| Compound | Functional | Remark | Bond dissociation energy at 0 K [eV] |
|---|---|---|---|
| gas-phase dissociation Al(nPr)Cl → Al(nPr) + Cl | ωB97M-V//ωB97X-D3(BJ) | not checked against measurements | 3.61 |
| the gas-phase dissociation FeBr(CO) → Fe(CO) + Br | B2GP-PLYP-D3(BJ)//ωB97X-D3(BJ) | not checked against measurements; a ground state's spin is unsure | 4.37 |